According to LAK, Ba<sub>2</sub>Rh<sub>2</sub>Si<sub>3</sub>Ge<sub>3</sub> in C2 (remark: doubtful: it includes the strain energy of another functional's geometry) has a BaRhGe<sub>3</sub>–BaRhSi<sub>3</sub> mixing energy (I4mm endmembers as reference) of 2.900 meV per atom.